DFT results

monoclinic HfO2 [P21/c], Ti on Hf's site next to interstitial N, charge +1, C1 symmetry
functional: RPBE at r²SCAN's lattice
mean distance from N to 2 O neighbours (for the defect's N): 1.463 Å